| compound | method | remark | vacuum WF of the gate electrode with the dielectric removed [eV] | unrelaxed work of adhesion [J m-2] |
|---|---|---|---|---|
| a-HfO2 covered by AuRu | r²SCAN | a learned potential made the glass | 4.86 | 0.593 |